Simulation summary

amorphous Ga-Zn-O with Ga:Zn = 5:1, O atom (bonded to 2 Ga and 1 Zn; 3.27 Å from the defect) at an O vacancy holding one H (charge +1; as H on metal; the missing O was bonded to 3 Ga; nearest metals Ga at 1.7 Å, Ga at 1.8 Å, Ga at 2.2 Å, Ga at 3.5 Å and Ga at 3.5 Å) by LAK on r²SCAN geometries (remark: such values missed their lab check; a learned potential made the glass) -> ¹⁷O quadrupolar coupling constant C_Q 3.79 MHz
Ni(tmeda)Cl adsorbed on Ni/Si-terminated NiSi(111), tmeda: tetramethylethylenediamine by RPBE//rev-vdW-DF2 (remark: the same calculation in rev-vdW-DF2 missed its lab check) -> formation energy referenced to solid Ni and gas-phase CH4, NH3, HCl and H2 5.78 eV